1. amorphous (SiO₂)₀.₇₀₁(K₂O)₀.₁₉₅(P₂O₅)₀.₁₀₄: DFT-r2SCAN (remark: a learned potential made the glass) static dielectric constant 5.56
2. amorphous (ZnO)₀.₄₇₆(GeO₂)₀.₃₁₇(WO₃)₀.₁₄₈(In₂O₃)₀.₀₅₈: DFT-r2SCAN (remark: a learned potential made the glass) static dielectric constant 12.0